w-aluminum nitride, As on the N site, charge +1, spin 1/2, about C3v symmetry, nucleus: Al with 4 N at 1.88 to 1.90 Å, 3.61 Å from the atom with the most spin, mean of 6 alike by HSE → ²⁷Al quadrupolar coupling constant -1.96 MHz, asymmetry of the EFG tensor 0.66, net spin within the atom's Voronoi cell -0.001 electrons
alpha-aluminum oxide, F on the O site paired with a vacancy on the Al sublattice, charge -1, spin 1/2, about C1 symmetry, nucleus: Al with 6 O at 1.82 to 2.01 Å, 1.87 Å from the atom with the most spin by HSE → ²⁷Al quadrupolar coupling constant -2.23 MHz, asymmetry of the EFG tensor 0.44, net spin within the atom's Voronoi cell -0.004 electrons, net s-electron spin within the atom's projector augmented-wave sphere -0.002 electrons, p-orbital spin population in the atom's PAW sphere -0.004 electrons